Crystal & System & Method & Remark & O 1s XPS binding energy referred to the vacuum level of the surface before adsorption and calibrated to a single measured peak [eV] & E_B(O 1s) − E_B(substrate O 1s) [eV] & Initial-state term of ΔE_B(O 1s) relative to the substrate line [eV] & Core-hole screening contribution to the O 1s BE shift relative to the substrate signal [eV] \\
\hline
α-cristobalite SiO₂(101) surface with 4.9 single silanol groups per nm² & O atom (in C2H8AlHfO3; bonded to H and Hf; accepting an H bond from O) of the adsorbed product of the step Hf-O-H* + AlMe3 → Hf-O-AlMe2* + CH4 (earlier: HfCl4 binds at O-H and loses Cl as HCl, then H2O replaces the grafted group's Cl with OH, releasing HCl (three times)), θ = 0.61 nm⁻² & r2SCAN ΔSCF on r2SCAN+rVV10 geometries & its lab check passed, but had no case like this; the product may have lower forms & 537.94 & -0.03 & 0.02 & -0.05 \\